- La2Mn12P7 (P-6): r²SCAN closest Mn–P contact distance 2.32 Å, closest La–P contact distance 3.01 Å